Simulation summary

amorphous SiO₂ slab terminated with OH at an areal density of 4.1 nm⁻², etch step (*O)3SiF + CF4(g) → (*O)2SiF2 + *OCF3 (CF4 breaking the Si-O back bond), at the Si atom initially bonded to one F (1.58 Å) and three O (1.60, 1.61, 1.63 Å), 1.63 Å bond cleaved, 1.45 nm² surface cell / transition-state theory on RPBE//r²SCAN+rVV10 (remark: r2SCAN+rVV10 missed its lab check on barriers; one patch of a glass that a learned potential made; one site of one small amorphous model; the reference surface relaxed to a lower form; the surface is metastable, as it has a lower form) / log base 10 of the number of barrier crossings per second per open site from the gas at 25 °C and 1 Torr -58.4 / log base 10 of the number of barrier crossings per second per open site from the gas at 250 °C and 1 Torr -32.3 / log base 10 of the number of barrier crossings per second per open site from the gas at 600 °C and 1 Torr -18.3
InAs(110) clean surface, reaction CBr4(g) → CBr3* + Br* (dissociative adsorption; CBr3 goes to the In atom and Br to the As atom) at two bonded surface atoms (bare In and bare As), 1.57 nm² surface cell / transition-state theory on rev-vdW-DF2//r²SCAN+rVV10 (remark: r2SCAN+rVV10 missed its lab check on barriers; other bonds change too; the saddle may be that of another motion) / decadic logarithm of the rate per available site in 1/s, from the gas phase over the barrier, at 1 Torr and 400 °C 3.1 / decadic logarithm of the rate per available site in 1/s, from the gas phase over the barrier, at 1 Torr and 550 °C 3.0 / decadic logarithm of the rate per available site in 1/s, from the gas phase over the barrier, at 1 Torr and 700 °C 2.9
iodine-passivated Si(100)-2×1 surface with one iodine atom on each dimer atom, etch step (*Si)2(*SiI)SiI + H2O(g) → (*Si)2SiI(OH) + *SiHI (H2O breaking the Si-Si dimer bond), 1.18 nm² surface cell / transition-state theory on HSE06-D3(BJ)//r²SCAN+rVV10 (remark: r2SCAN+rVV10 missed its lab check on barriers; a higher saddle may lie on the way; a lower path may exist; includes the strain of a crowded layer) / log base 10 of the number of barrier crossings per second per open site from the gas at 25 °C and 1 Torr -33.5 / log base 10 of the number of barrier crossings per second per open site from the gas at 250 °C and 1 Torr -18.1 / log base 10 of the number of barrier crossings per second per open site from the gas at 600 °C and 1 Torr -9.8 / base-10 logarithm of the first-order rate constant in s⁻¹ for reaction of the adsorbed reactant at 25 °C -27.6 / base-10 logarithm of the first-order rate constant in s⁻¹ for reaction of the adsorbed reactant at 250 °C -11.4
4H-SiC(0001) with every top-layer Si capped by one H, reaction Si-H* + ZnEt2 → Si-ZnEt* + C2H6 (ligand exchange on a hydrogen-ended surface), 0.98 nm² supercell / transition-state theory on r²SCAN+rVV10 (remark: not checked against measurements; on the hexagonally stacked one of this polytype's two terraces) / decadic logarithm of the rate of passage over the barrier (s⁻¹ per empty site) starting from gas at 1 Torr and 100 °C -15.9 / decadic logarithm of the rate of passage over the barrier (s⁻¹ per empty site) starting from gas at 1 Torr and 200 °C -12.2 / decadic logarithm of the rate of passage over the barrier (s⁻¹ per empty site) starting from gas at 1 Torr and 300 °C -9.8 / decadic logarithm of the rate of passage over the barrier (s⁻¹ per empty site) starting from gas at 1 Torr and 400 °C -8.1 / log10 of the first-order rate constant in s⁻¹ for barrier crossing from the adsorbed state at 100 °C -8.9 / log10 of the first-order rate constant in s⁻¹ for barrier crossing from the adsorbed state at 200 °C -4.3
LiF(100), ligand transfer F* + SiHCl3 → Cl* + SiHFCl2, which hands Cl to a top Li atom (originally bonded to 5 F), 1.18 nm² surface cell / transition-state theory on ωB97M-V//r²SCAN+rVV10 (remark: r2SCAN+rVV10 missed its lab check on barriers; the saddle may be that of another motion) / log10 of the rate in s⁻¹ at which a free site reacts over the barrier with the gas at 1 Torr, 150 °C -5.4 / log10 of the rate in s⁻¹ at which a free site reacts over the barrier with the gas at 1 Torr, 250 °C -4.2 / log10 of the rate in s⁻¹ at which a free site reacts over the barrier with the gas at 1 Torr, 350 °C -3.3 / log10 of the first-order rate constant in s⁻¹ for reaction of the adsorbed reactant at 150 °C 2.0 / log10 of the first-order rate constant in s⁻¹ for reaction of the adsorbed reactant at 250 °C 3.9 / log10 of the first-order rate constant in s⁻¹ for reaction of the adsorbed reactant at 350 °C 5.2
β-Si₃N₄(0001) surface with 6.0 NH₂/nm² and 6.0 NH/nm², reaction N-H* + TiBr4 → N-TiBr3* + HBr (first ligand exchange), 1.50 nm² supercell / transition-state theory on HSE06-D3(BJ)//r²SCAN+rVV10 with a ωB97M-V cluster correction (remark: r2SCAN+rVV10 missed its lab check on barriers; a lower path may exist) / decadic logarithm of the rate of passage over the barrier (s⁻¹ per empty site) starting from gas at 1 Torr and 200 °C 1.2 / decadic logarithm of the rate of passage over the barrier (s⁻¹ per empty site) starting from gas at 1 Torr and 300 °C 1.0 / decadic logarithm of the rate of passage over the barrier (s⁻¹ per empty site) starting from gas at 1 Torr and 400 °C 0.8 / decimal log of the rate constant in s⁻¹ for passing the barrier from an intermediate at 100 °C -0.7 / decimal log of the rate constant in s⁻¹ for passing the barrier from an intermediate at 200 °C 2.1 / decimal log of the rate constant in s⁻¹ for passing the barrier from an intermediate at 300 °C 4.0
pristine Nb(110) surface, etch step CHF3(g) → CHF (on 4 Nb) + 2 F (each on 3 Nb) (CHF3 breaking its C-F bond), 1.23 nm² surface cell / transition-state theory on rev-vdW-DF2//r²SCAN+rVV10 (remark: not checked against measurements) / log10 of the rate in s⁻¹ at which a free site reacts over the barrier with the gas at 1 Torr, 25 °C -5.7 / log10 of the rate in s⁻¹ at which a free site reacts over the barrier with the gas at 1 Torr, 250 °C -2.0 / log10 of the rate in s⁻¹ at which a free site reacts over the barrier with the gas at 1 Torr, 600 °C 0.2 / log10 of the first-order rate constant in s⁻¹ for reaction of the adsorbed reactant at 25 °C 2.9
hydrogen-terminated germanium (111) with one Ge-H bond per top-layer atom, etch step (*Ge)SiF3 + HCl(g) → *GeH + SiClF3(g) (HCl breaking the last Si-Ge back bond), 1.25 nm² surface cell / transition-state theory on r²SCAN+rVV10 (remark: this method missed its lab check on barriers) / log base 10 of the number of barrier crossings per second per open site from the gas at 25 °C and 1 Torr -18.1 / log base 10 of the number of barrier crossings per second per open site from the gas at 250 °C and 1 Torr -9.2 / log base 10 of the number of barrier crossings per second per open site from the gas at 600 °C and 1 Torr -4.3 / base-10 logarithm of the first-order rate constant in s⁻¹ for reaction of the adsorbed reactant at 25 °C -11.9 / base-10 logarithm of the first-order rate constant in s⁻¹ for reaction of the adsorbed reactant at 250 °C -1.9
hydrogen-covered Si(001) with a (2×1) reconstruction, reaction Ga(CH3)3(g) + H* → Ga(CH3)2* + CH4(g) (exchange with a surface group; the two bonds swap partners) at a surface Ge atom next to Ge, 2.36 nm² supercell / transition-state theory on RPBE//r²SCAN+rVV10 (remark: not checked against measurements) / decadic logarithm of the rate of passage over the barrier (s⁻¹ per empty site) starting from gas at 1 Torr and 400 °C -8.5 / decadic logarithm of the rate of passage over the barrier (s⁻¹ per empty site) starting from gas at 1 Torr and 600 °C -6.2 / decadic logarithm of the rate of passage over the barrier (s⁻¹ per empty site) starting from gas at 1 Torr and 800 °C -4.8 / decadic logarithm of the rate of passage over the barrier (s⁻¹ per empty site) starting from gas at 1 Torr and 1000 °C -3.7
bare Ag(111) surface, reaction H2 → H* + H* (dissociative adsorption), 1.15 nm² surface cell / transition-state theory on r²SCAN+rVV10 (remark: this method missed its lab check on barriers) / decadic logarithm of the rate per available site in 1/s, from the gas phase over the barrier, at 1 Torr and 100 °C -8.6 / decadic logarithm of the rate per available site in 1/s, from the gas phase over the barrier, at 1 Torr and 200 °C -5.9 / decadic logarithm of the rate per available site in 1/s, from the gas phase over the barrier, at 1 Torr and 300 °C -4.1 / decadic logarithm of the rate per available site in 1/s, from the gas phase over the barrier, at 1 Torr and 400 °C -2.8
hydroxylated bixbyite Y₂O₃(111) with 3.1 bridging OH/nm², reaction O-Y(MeCp)2* + H2O → O-Y(MeCp)(OH)* + MeCpH (co-reactant's ligand exchange; following O-H* + Y(MeCp)3 → O-Y(MeCp)2* + MeCpH; the grafted Y is bonded to one O and one OH of the surface), 1.94 nm² surface cell / transition-state theory on RPBE//r²SCAN+rVV10 (remark: r2SCAN+rVV10 missed its lab check on barriers; the barrier may be largely the molecule's release from another site) / decadic logarithm of the rate per available site in 1/s, from the gas phase over the barrier, at 1 Torr and 200 °C -0.8 / decadic logarithm of the rate per available site in 1/s, from the gas phase over the barrier, at 1 Torr and 300 °C -0.3 / decadic logarithm of the rate per available site in 1/s, from the gas phase over the barrier, at 1 Torr and 400 °C 0.1 / log₁₀ of the first-order rate constant for reaction from the adsorbed state, in s⁻¹, at 100 °C 3.6 / log₁₀ of the first-order rate constant for reaction from the adsorbed state, in s⁻¹, at 200 °C 5.6 / log₁₀ of the first-order rate constant for reaction from the adsorbed state, in s⁻¹, at 300 °C 6.9
clean β-Ga₂O₃(010) surface, etch step CH3F(g) → CH3 (on 1 O) + F (on 2 Ga), with the surface's Ga-O parted (CH3F breaking its C-F bond), 1.37 nm² surface cell / transition-state theory on r²SCAN+rVV10 (remark: not checked against measurements; the surface is metastable, as it has a lower form) / log base 10 of the number of barrier crossings per second per open site from the gas at 250 °C and 1 Torr -3.7 / log base 10 of the number of barrier crossings per second per open site from the gas at 600 °C and 1 Torr -1.3 / base-10 logarithm of the first-order rate constant in s⁻¹ for reaction of the adsorbed reactant at 25 °C -11.2 / base-10 logarithm of the first-order rate constant in s⁻¹ for reaction of the adsorbed reactant at 250 °C -1.3 / base-10 logarithm of the first-order rate constant in s⁻¹ for reaction of the adsorbed reactant at 600 °C 4.1
(0001) surface of α-Al₂O₃, hydroxylated with 15.3 bridging OH per nm², reaction O-Ta(NMe2)4* + H2O → O-Ta(NMe2)3(OH)* + HNMe2 (co-reactant's ligand exchange; following O-H* + Ta(NMe2)5 → O-Ta(NMe2)4* + HNMe2; the grafted Ta is bonded to one O of the surface), 1.37 nm² supercell / transition-state theory on RPBE//r²SCAN+rVV10 (remark: r2SCAN+rVV10 missed its lab check on barriers; a higher saddle may lie on the way) / decadic logarithm of the rate of passage over the barrier (s⁻¹ per empty site) starting from gas at 1 Torr and 100 °C -6.0 / decadic logarithm of the rate of passage over the barrier (s⁻¹ per empty site) starting from gas at 1 Torr and 200 °C -4.5 / decadic logarithm of the rate of passage over the barrier (s⁻¹ per empty site) starting from gas at 1 Torr and 300 °C -3.4 / decadic logarithm of the rate of passage over the barrier (s⁻¹ per empty site) starting from gas at 1 Torr and 400 °C -2.7
hydroxylated m-HfO₂(-111) with 2.3 terminal and 2.3 bridging OH per nm², reaction O-ZrCl3* + H2O → O-ZrCl2(OH)* + HCl (co-reactant's ligand exchange; following O-H* + ZrCl4 → O-ZrCl3* + HCl; the grafted Zr is bonded to two O and one OH of the surface), 1.31 nm² supercell / transition-state theory on HSE06-D3(BJ)//r²SCAN+rVV10 (remark: r2SCAN+rVV10 missed its lab check on barriers; a higher saddle may lie on the way; the barrier may be largely the molecule's release from another site; the products lie above the transition state) / decadic logarithm of the rate of passage over the barrier (s⁻¹ per empty site) starting from gas at 1 Torr and 400 °C 0.9 / log10 of the first-order rate constant in s⁻¹ for barrier crossing from the adsorbed state at 100 °C -7.7 / log10 of the first-order rate constant in s⁻¹ for barrier crossing from the adsorbed state at 200 °C -3.1 / log10 of the first-order rate constant in s⁻¹ for barrier crossing from the adsorbed state at 300 °C -0.2 / log10 of the first-order rate constant in s⁻¹ for barrier crossing from the adsorbed state at 400 °C 1.9
2×2 Ga adatom structure of clean GaN(0001), reaction NH2N(CH3)2(g) → NH2* + N(CH3)2* (dissociative adsorption; NH2 goes to the Ga rest atom and N(CH3)2 to the Ga adatom) at an adatom and the nearest rest atom (bare Ga and bare Ga), 1.05 nm² surface cell / transition-state theory on r²SCAN+rVV10 (remark: this method missed its lab check on barriers) / decadic logarithm of the rate per available site in 1/s, from the gas phase over the barrier, at 1 Torr and 1100 °C 4.3 / log₁₀ of the first-order rate constant for reaction from the adsorbed state, in s⁻¹, at 700 °C 9.3 / log₁₀ of the first-order rate constant for reaction from the adsorbed state, in s⁻¹, at 900 °C 10.0 / log₁₀ of the first-order rate constant for reaction from the adsorbed state, in s⁻¹, at 1100 °C 10.5
anatase TiO₂(101), bare, reaction MeOH → OMe* + H* (dissociative adsorption), 1.16 nm² supercell / transition-state theory on HSE06-D3(BJ)//r²SCAN+rVV10 (remark: r2SCAN+rVV10 missed its lab check on barriers) / decadic logarithm of the rate of passage over the barrier (s⁻¹ per empty site) starting from gas at 1 Torr and 400 °C 4.5 / log10 of the first-order rate constant in s⁻¹ for barrier crossing from the adsorbed state at 100 °C 4.3 / log10 of the first-order rate constant in s⁻¹ for barrier crossing from the adsorbed state at 200 °C 6.1 / log10 of the first-order rate constant in s⁻¹ for barrier crossing from the adsorbed state at 300 °C 7.3 / log10 of the first-order rate constant in s⁻¹ for barrier crossing from the adsorbed state at 400 °C 8.1